Simulation summary

Fe3Ni (P4/mmm); r2SCAN + spin-orbit coupling; Ni orbital moment for magnetization along the c axis 0.040 μB; orbital moment per Ni atom (M ∥ a) 0.042 μB
Li2SrCoO4 (I-42m); r2SCAN+U; valence band effective density of states N_v at 300 K 2.4e+20 cm^-3; energy offset ΔE to the next same-spin valence band 0.00 eV; ΔE to VB top of opposite spin 0.13 eV
Zr9Mo4Si (P63/mmc); DFT-r2SCAN; absorption cross section per unit volume of a small sphere in water from 400 to 700 nm 11 μm²/μm³; absorption cross section per unit volume of a small sphere in water from 700 to 1350 nm 3.6 μm²/μm³
RbNbOBr2Cl2 (C2); r2SCAN+rVV10; mean atoms-in-molecules (AIM) charge on Rb 0.86 e; mean atoms-in-molecules (AIM) charge on Nb 2.51 e; mean atoms-in-molecules (AIM) charge on O -1.03 e; mean atoms-in-molecules (AIM) charge on Br -0.56 e; mean atoms-in-molecules (AIM) charge on Cl -0.61 e